formula & system & functional & remark & result \\
\hline
interstitial oxygen impurity in an asymmetric Σ75 coincidence boundary of fcc iridium, (3 $\bar{4}$ 0)/(2 $\bar{1}$1 10), 52.2° & position 3 in the MLIP stability order of 132 sites (most stable = 1), coverage of 0.9 solute atoms per nm² & LAK + Landauer transport & the same calculation in r2SCAN missed its lab check on pure metals' clean boundaries & excess specific resistance relative to the clean boundary 0.077 fΩ m²; specific resistance 0.693 fΩ m²; average reflection probability R for electrons incident from the (3 $\bar{4}$ 0) grain 58.3 %; average reflection probability R for electrons incident from the (2 $\bar{1}$1 10) grain 57.6 %; conductance per area from the Landauer formula 0.8366 ×10¹⁵ S/m² \\
Al-site Si in the Σ5 (210)/[001] symmetric tilt GB of RuAl with the CsCl structure & GB solute coverage = 0.84 atoms nm⁻² & r²SCAN + Landauer transport & this method missed its lab check on pure metals' clean boundaries; may not be converged & excess specific resistance relative to the clean boundary 0.11 fΩ m²; specific resistance 1.92 fΩ m²; mean electron reflectivity 71.9 %; conductance per area from the Landauer formula 0.3752 ×10¹⁵ S/m² \\
fluorite CoSi$_{2}$ Σ17 (1 $\bar{5}$ 5)/($\bar{7}$ $\bar{1}$ 1) asymmetric 61.9° grain boundary doped with interstitial carbon & position 3 in the MLIP stability order of 107 sites (most stable = 1), coverage of 0.99 solute atoms per nm² & PBEsol + Landauer transport & the same calculation in r2SCAN missed its lab check on pure metals' clean boundaries; may depend on the cell's size; may not be converged & excess specific resistance relative to the clean boundary 0.080 fΩ m²; specific resistance 2.94 fΩ m²; average reflection probability R for electrons incident from the (1 $\bar{5}$ 5) grain 70.4 %; average reflection probability R for electrons incident from the ($\bar{7}$ $\bar{1}$ 1) grain 70.2 %; conductance per area from the Landauer formula 0.2388 ×10¹⁵ S/m² \\
θ-CuAl$_{2}$ (112)[1$\bar{1}$0] STGB containing Mn substituted for Al & GB solute coverage = 1.21 atoms nm⁻² & LDA + Landauer transport & the same calculation in r2SCAN missed its lab check on pure metals' clean boundaries; may include another fault beside the boundary; a lower structure may exist; what a magnetic solute adds depends strongly on the functional; may not be converged & excess specific resistance relative to the clean boundary 0.111 fΩ m²; specific resistance 0.605 fΩ m²; mean electron reflectivity 38.7 %; conductance per area from the Landauer formula 0.6401 ×10¹⁵ S/m² \\
Co at the Σ9 (114)[1-10] symmetric tilt grain boundary in bcc W & substituting for W, 4.69 solute atoms per nm² & LDA + Landauer transport & the same calculation in r2SCAN missed its lab check on pure metals' clean boundaries; what a magnetic solute adds depends strongly on the functional; the functionals differ on the solute's moment; may not be converged; its magnetic state is unsure & excess specific resistance relative to the clean boundary 0.36 fΩ m²; specific resistance 1.55 fΩ m²; mean electron reflectivity 60.5 %; conductance per area from the Landauer formula 0.3909 ×10¹⁵ S/m² \\
O segregated to the Σ3 (111)[1$\bar{1}$0] symmetric tilt GB in body-centred cubic Mo & interstitial solute, N/A = 5.82 nm⁻² & LAK + Landauer transport & the same calculation in r2SCAN missed its lab check on pure metals' clean boundaries & excess specific resistance relative to the clean boundary 0.225 fΩ m²; specific resistance 1.03 fΩ m²; mean electron reflectivity 54.4 %; conductance per area from the Landauer formula 0.5290 ×10¹⁵ S/m² \\
interstitial fluorine impurity at the [001]-axis Σ5 (310) symmetric tilt boundary in Cu3Au-type Al$_{3}$Sc & GB solute coverage = 0.95 atoms nm⁻² & LAK + Landauer transport & the same calculation in r2SCAN missed its lab check on pure metals' clean boundaries; may not be converged & excess specific resistance relative to the clean boundary 0.030 fΩ m²; specific resistance 1.84 fΩ m²; mean electron reflectivity 51.5 %; conductance per area from the Landauer formula 0.2800 ×10¹⁵ S/m² \\
S at the Σ7 (111) twist grain boundary in fcc Cu & replacing Cu, 2.58 solute atoms per nm² & PBEsol + Landauer transport & the same calculation in r2SCAN missed its lab check on pure metals' clean boundaries; the solute changed the boundary's structure; may not be converged & excess specific resistance relative to the clean boundary 0.237 fΩ m²; specific resistance 0.343 fΩ m²; mean electron reflectivity 27.6 %; conductance per area from the Landauer formula 0.8055 ×10¹⁵ S/m² \\
Mg substituting for Ni at the Σ3 (112)[1-10] symmetric tilt grain boundary in CsCl-type NiAl & 2.49 solute atoms per nm² & PBEsol + Landauer transport & the same calculation in r2SCAN missed its lab check on pure metals' clean boundaries; may not be converged & excess specific resistance relative to the clean boundary 0.062 fΩ m²; specific resistance 0.342 fΩ m²; mean electron reflectivity 26.4 %; conductance per area from the Landauer formula 0.7723 ×10¹⁵ S/m² \\
interstitial N at the asymmetric 70° grain boundary (10 -6 -4 1)/(8 -6 -2 -9) in hcp Ru & site ranked 92 of 130 from the most stable by a learned potential, 0.99 solute atoms per nm² & LAK + Landauer transport & the same calculation in r2SCAN missed its lab check on pure metals' clean boundaries & excess specific resistance relative to the clean boundary 0.090 fΩ m²; specific resistance 0.855 fΩ m²; average reflection probability R for electrons incident from the (10 $\bar{6}$ $\bar{4}$ 1) grain 54.7 %; average reflection probability R for electrons incident from the (8 $\bar{6}$ $\bar{2}$ $\bar{9}$) grain 60.2 %; conductance per area from the Landauer formula 0.6720 ×10¹⁵ S/m² \\
(110)-twinned MnP-type NiSi with Ni replaced by Sn at the twin boundary & GB solute coverage = 1.47 atoms nm⁻² & LAK + Landauer transport & the same calculation in r2SCAN missed its lab check on pure metals' clean boundaries; may not be converged & excess specific resistance relative to the clean boundary 0.050 fΩ m²; specific resistance 1.24 fΩ m²; mean electron reflectivity 42.6 %; conductance per area from the Landauer formula 0.3440 ×10¹⁵ S/m² \\
H at the asymmetric 82° grain boundary (-1 3 -2)/(-1 0 1) in C54 TiSi2 & lowest arrangement found, 4.97 solute atoms per nm², with a the shortest axis and c the longest & PBEsol + Landauer transport & the same calculation in r2SCAN missed its lab check on pure metals' clean boundaries & excess specific resistance relative to the clean boundary 0.12 fΩ m²; specific resistance 2.13 fΩ m²; average reflection probability R for electrons incident from the ($\bar{1}$ 3 $\bar{2}$) grain 57.0 %; average reflection probability R for electrons incident from the ($\bar{1}$ 0 1) grain 58.1 %; conductance per area from the Landauer formula 0.2702 ×10¹⁵ S/m² \\